Task: estimate the DFT-LDA result for MoSiC2(11-20) (space group P3m1) (4.6 Å thin film).
Answer: work function 4.87 eV

Task: estimate the DFT (PBE) result for a (0001) thin film of MgCd3 (approx. thickness 10 Å, Sc instead of the outermost Mg) (remark: doubtful).
Answer: work function 3.90 eV

Q: What does DFT (PBE) give for a (001) thin film of iron (Fe) (approx. thickness 8 Å, Co instead of the outermost Fe) (remark: doubtful: the cells may be in different spin or electronic states, so their differences needn't come from the stated change)?
A: The work function is 4.66 eV.

Q: What does DFT (PBE) give for a freestanding sheet of NbWTe4?
A: The work function is 4.89 eV.